First-principles data

| Crystal | Symmetry | System | Theory | Remark | Result |
|---|---|---|---|---|---|
| La2Pt4Ga3Si | C222, orthorhombic | Hg-for-Ga substitution (5-fold site), sublattice concentration 1/9 | r2SCAN | - | electronic DOS in a window of about ±0.4 eV centered on the Fermi energy 0.470 states/eV per atom |
| CoIn6 | P4/mmm, tetragonal | - | r2SCAN | doubtful: the k-mesh, or the interpolation on it, may be too coarse | length of lattice vector a 4.496 Å; c 7.978 Å; mean nearest-neighbour (NN) spacing 2.834 Å |